At the HSE06 level, BaSbO3 (C2/m) shows an atomic volume of 15 Å³ per atom. At the r²SCAN level, TiGeO4 (C2/m) shows a strong-absorption onset (α = 10 μm⁻¹) of 3.681 eV, a reflectance at 589 nm of 15.70 %, a refractive index at a wavelength of 589 nm of 2.312, an extinction coefficient at 589 nm of 0.000, a refractive index at a wavelength of 193 nm of 2.216 and an extinction coefficient at 193 nm of 0.820.